## C at the Σ9 (114)[1-10] symmetric tilt grain boundary in fcc Rh, interstitial, 3.26 solute atoms per nm²
r²SCAN + Landauer transport results
remark: this method missed its lab check on pure metals' clean boundaries; may not be converged
specific resistance added to the clean boundary's: 0.129 fΩ m²
specific resistance: 0.538 fΩ m²
mean electron reflection probability: 56.0 %
Landauer conductance per area: 1.041 ×10¹⁵ S/m²